silicon nitride Si-N scission by OH⁻ with N(CH3)4⁺ (aqueous, cluster model Si(OH)3-NH2), 3 additional explicit water molecules, 1 M preassociated etchant, associative pathway by r²SCAN-D4/SMD//B3LYP-D4 (remark: this method missed its lab check) => Gibbs energy of the product complex relative to the separated reactants (25 °C) -66.9 kJ/mol
HF2⁻-induced cleavage in water of the Ge–Si bond in a Ge(OSiH3)3-SiH3 cluster representing SiGe below its native oxide layer, 3 added explicit waters, c(etchant) = 1 mol/L, along the associative path by ωB97M-V/C-PCM//B3LYP-D4 (remark: this method missed its lab check) => Gibbs energy of the product complex relative to the separated reactants (25 °C) -25.4 kJ/mol
the aqueous cleavage of the Ge-Si bond of Ge(SiH3)(OH)2-SiH3 (a cluster model of SiGe) by HF2⁻, no further explicit waters, etchant at 1 mol/L, associative path by DLPNO-CCSD(T)/CBS//B3LYP-D4 plus ωB97M-V/SMD solvation (remark: this method missed its lab check; with so few waters the separated reactants lie too high, so the etchant seems too reactive) => Gibbs energy of the product complex relative to the separated reactants (25 °C) -28.2 kJ/mol
H3O⁺-assisted cleavage of the Si–N bond of SiF3-N(SiH3)2 (a Si3N4 model cluster) by HF in water, 3 additional explicit water molecules, 1 M preassociated etchant, associative pathway by DLPNO-CCSD(T)/CBS//B3LYP-D4 plus ωB97M-V/SMD solvation (remark: this method missed its lab check) => Gibbs energy of the product complex relative to the separated reactants (25 °C) -36.4 kJ/mol
Si–O bond cleavage in Si(OSiH3)2(OH)-OSiH3 (a cluster model of SiO2) by H3PO4 together with H3O⁺ in aqueous solution, 3 additional explicit water molecules, 1 M preassociated etchant, associative pathway by ωB97M-V/C-PCM//B3LYP-D4 (remark: this method missed its lab check) => Gibbs energy of the product complex relative to the separated reactants (25 °C) 38.5 kJ/mol
H2SO4-assisted hydrolysis of the Si–N bond in the silicon nitride cluster model Si(OH)3-NH2 in aqueous solution, 3 additional explicit water molecules, 1 M preassociated etchant, associative pathway by ωB97M-V/SMD//B3LYP-D4 (remark: this method missed its lab check) => Gibbs energy of the product complex relative to the separated reactants (25 °C) -81.6 kJ/mol
Ge-O bond breaking by HF(aq) in GeO2 modeled as a Ge(OGeH3)(OH)2-OGeH3 cluster, 3 added explicit waters, c(etchant) = 1 mol/L, along the associative path by PBE0-D3(BJ)/SMD//B3LYP-D4 (remark: this method missed its lab check) => Gibbs energy of the product complex relative to the separated reactants (25 °C) 10.2 kJ/mol
Ti-O bond breaking by HCl(aq) in TiO2 modeled as a TiF3-OTi(OH)3 cluster, microsolvated by 3 additional H2O, c(preassociated etchant) = 1 mol/L, entering ligand first adds to the metal center by ωB97M-V/C-PCM//B3LYP-D4 (remark: this method missed its lab check; includes the metal's uptake of water; the metal may hold too few waters; forms with a further bridge, which can be much lower, were left out) => Gibbs energy of the product complex relative to the separated reactants (25 °C) -27.0 kJ/mol